Computed values

At the HSE06 level, 211 MAX phase Nb$_2$AlC shows a density of electronic states g(E) within roughly 0.4 eV on either side of the Fermi level of 0.300 states/eV per atom.